Computed values

At the DFT (PBEsol) level, trigonal Ni2 P2 Zr1 (#164) (remark: doubtful: the average over energy may be far from the value at the Fermi level itself, and can even change the other way) shows a DOS within ~0.2 eV of EF of 0.729 states/eV per atom.
At the SG4 level, orthorhombic Ag2 La1 Ni3 (#65) shows a DOS within ~0.2 eV of EF of 0.635 states/eV per atom.
According to r2SCAN meta-GGA, rhombohedral Al1 Li1 Y4 Zn2 (#166) has a DOS within ~0.2 eV of EF of 0.936 states/eV per atom.
According to vdW-DF-cx, rhombohedral Ag5 Sn1 (#155) (ε_biax = +2.4% in the (10-10) plane) has a DOS within ~0.2 eV of EF of 0.262 states/eV per atom, an E_strained − E_unstrained of 8.444 meV/atom and an average of the two in-plane principal stresses (tension taken as positive) of 3.133 GPa.
At the MS2 level, tetragonal Cu1 Ga1 Y2 (#123) shows a DOS within ~0.2 eV of EF of 0.675 states/eV per atom and a mean Fermi speed of 3.661 10⁵ m/s.
According to HSE06 hybrid DFT, NbRuIrMo (Pmmm) (on the lattice of NbRuIrCo) has a DOS within ~0.2 eV of EF of 0.682 states/eV per atom and a mean Fermi speed of 7.779 10⁵ m/s.
At the HSEsol level, rhombohedral barium digermanide (#166) shows a DOS within ~0.2 eV of EF of 0.150 states/eV per atom.
At the OFR2 level, tetragonal germanium phosphide (#107) (in the SnP lattice) shows a DOS within ~0.2 eV of EF of 0.302 states/eV per atom and a mean Fermi speed of 11.26 10⁵ m/s.
According to r2SCAN meta-GGA, orthorhombic dicobalt nitride (#58) (sheared by +1.8% between the [010] and [100] axes) has a DOS within ~0.2 eV of EF of 0.792 states/eV per atom, an E_strained − E_unstrained of 1.362 meV/atom and a shearing stress of 2.728 GPa.
At the optB88-vdW level, orthorhombic Al2 Mo1 Ti2 (#38) shows a DOS within ~0.2 eV of EF of 0.753 states/eV per atom.
According to r2SCAN meta-GGA, tetragonal Pt4 Ti3 (#139) has a DOS within ~0.2 eV of EF of 0.705 states/eV per atom.
At the optB86b-vdW level, trigonal Au1 Ge1 Sb1 (#156) shows a DOS within ~0.2 eV of EF of 0.460 states/eV per atom and a mean Fermi speed of 11.24 10⁵ m/s.
According to MS2, TaWTi2Si4 (Pmm2) has a DOS within ~0.2 eV of EF of 0.452 states/eV per atom.
According to DFT (PBEsol), rhombohedral Ba2 Cd3 Ge1 (#166) has a DOS within ~0.2 eV of EF of 0.660 states/eV per atom, a VRH shear modulus G of 20.89 GPa, a modulus of elasticity (Hill average) of 53.69 GPa, an elastic modulus C11 of 70.69 GPa, an elastic modulus C12 of 28.08 GPa and an elastic modulus C13 of 28.84 GPa.
According to DFT (PBEsol), cubic Ga1 La1 Si1 Y1 (#216) has a DOS within ~0.2 eV of EF of 0.696 states/eV per atom, a mean Fermi speed of 4.202 10⁵ m/s, an elastic modulus C11 of 62.37 GPa, an elastic modulus C12 of 72.49 GPa, an elastic modulus C44 of 29.60 GPa and a free-carrier plasma energy averaged over all directions of 4.345 eV.
At the SCAN level, trigonal Os1 V2 (#164) shows a DOS within ~0.2 eV of EF of 0.492 states/eV per atom.
According to HSE06 hybrid DFT, tetragonal Au3 Hf2 Mg1 (#123) (at 10 GPa) has a DOS within ~0.2 eV of EF of 0.561 states/eV per atom.
At the r2SCAN meta-GGA level, tetragonal ordered Sr1.5Ca0.5Ga (#123) shows a DOS within ~0.2 eV of EF of 0.687 states/eV per atom, a free-carrier plasma energy averaged over all directions of 3.711 eV, an ab-plane unscreened plasma frequency of 3.958 eV, a Drude plasma energy ħω_p along the c axis of 3.159 eV, a directionally averaged resistivity–mean free path product of 20.64 10⁻¹⁶ Ω m² and an in-plane ρλ product of 19.66 10⁻¹⁶ Ω m².
According to TPSS, orthorhombic Ag1 Al2 Mg1 Sr1 (#44) has a DOS within ~0.2 eV of EF of 0.507 states/eV per atom.
At the BLYP level, rhombohedral Au1 Mg2 Zn3 (#166) shows a DOS within ~0.2 eV of EF of 0.278 states/eV per atom.
At the optB86b-vdW level, Cu2CdGeSeTe3 (Cm) shows a DOS within ~0.2 eV of EF of 0.052 states/eV per atom.
At the r2SCAN+rVV10 level, Zr3O (P6322) shows a DOS within ~0.2 eV of EF of 0.626 states/eV per atom.
At the LAK level, hexagonal C1 O1 Ta1 V1 (#187) shows a DOS within ~0.2 eV of EF of 0.651 states/eV per atom and a mean Fermi speed of 3.042 10⁵ m/s.
According to r2SCAN meta-GGA, Sr6Si2N (Fm-3m) has a DOS within ~0.2 eV of EF of 0.554 states/eV per atom.
According to r2SCAN meta-GGA, CaRh3SiGe (P-6m2) (remark: doubtful) has a DOS within ~0.2 eV of EF of 0.278 states/eV per atom.
At the r2SCAN meta-GGA level, orthorhombic Co2 Si2 Ta1 Ti1 (#38) (ε_biax = -1.2% in the (010) plane) shows a DOS within ~0.2 eV of EF of 0.661 states/eV per atom, an E_strained − E_unstrained of 1.604 meV/atom and an average of the two in-plane principal stresses (tension taken as positive) of -1.499 GPa.
At the DFT (PBEsol) level, rhombohedral La1 Pd2 Sn1 (#166) shows a DOS within ~0.2 eV of EF of 0.663 states/eV per atom, a mean Fermi speed of 5.069 10⁵ m/s, a VRH shear modulus G of 31.59 GPa, a modulus of elasticity (Hill average) of 84.22 GPa, an elastic modulus C11 of 158.6 GPa and an elastic modulus C12 of 81.63 GPa.
At the HSE06 hybrid DFT level, orthorhombic ordered In0.5Ga0.5Sb (#25) shows a DOS within ~0.2 eV of EF of 0.303 states/eV per atom and a mean Fermi speed of 13.92 10⁵ m/s.
At the WC level, tetragonal Nb1 W4 (#87) shows a DOS within ~0.2 eV of EF of 0.398 states/eV per atom.
At the DFT-LDA level, Ir2RhCu (Pmm2) (on the lattice of Ir2RhPt) shows a DOS within ~0.2 eV of EF of 1.139 states/eV per atom and a mean Fermi speed of 3.182 10⁵ m/s.
According to OFR2, hexagonal Ca1 Sn1 Zn1 (#186) (at 1.5 GPa) has a DOS within ~0.2 eV of EF of 0.095 states/eV per atom.
According to optB86b-vdW, WPt3 (I4/mmm) (at 5 GPa) has a DOS within ~0.2 eV of EF of 0.699 states/eV per atom and a mean Fermi speed of 4.233 10⁵ m/s.